Simulation summary

1. diamond cubic Si, Au substitutional, charge +1, spin 1, about Cs symmetry, nucleus: Si with 4 Si at 2.35 to 2.36 Å, 5.95 Å from the atom with the most spin, mean of 2 alike: DD-PBE0 on HSE06 geometries (remark: the ground state is unsure; the isotropic part lacks core polarization) isotropic ²⁹Si hyperfine coupling a -7.21 MHz, axial ²⁹Si hyperfine coupling b (A∥ = a + 2b) -1.99 MHz